Calculated properties

DFT (r2SCAN) predicts that an O atom (bonded to 4 In; 3.48 Å from the defect) at an O vacancy holding one H (charge +1; as H on metal; the missing O was bonded to 2 In and 2 Zn; nearest metals Zn at 2.2 Å, Zn at 2.3 Å, In at 2.3 Å, In at 2.6 Å and In at 3.0 Å) in amorphous InZnO_x (In/Zn = 2/1) (remark: not checked against measurements; a learned potential made the glass; without the cell's charged background, about 0.2 eV higher per unit of positive charge; with the core hole its sign may differ) has an initial-state contribution to the O 1s binding energy shift from the average over O atoms in the defect-free film of -0.21 eV and an O 1s binding energy shift without final-state effects, relative to the same atom in the absence of the defect of 0.00 eV. RPBE//rev-vdW-DF2 gives Hf(NH2)Br3* dissociation to Hf(NH)Br3* + H* on the HfN(100) surface exposing both Hf and N (remark: this method puts whole depositions too far uphill) a reaction energy E_rxn, non-interacting separate adsorbates of -0.39 eV. DFT (r2SCAN) gives Sb incorporated on the Ga sublattice (Sb(Ga)) in monoclinic gallium oxide (6-coordinate Ga site, mean Ga–O bond length 2.00 Å, spin-only moments 0 μB (charge +2) and 1 μB (charge +1)) (remark: one charge is never the lowest (negative U); such energies were too low in their lab check) a vertical optical ionization energy, electron to the conduction band, initial charge state +1 of 1.38 eV. r2SCAN on HSE06 geometries predicts that the N-Y pair (N(O)–Y(Hf)) in m-hafnium oxide (charge +3, spin 1/2, on the O site with 3 Hf at a mean 2.08 Å, about C1 symmetry, nucleus: Hf with 7 O at 2.02 to 2.26 Å and 1 N at 2.58 Å, 2.58 Å from the atom with the most spin) has a Voronoi spin population of the atom of 0.002 electrons.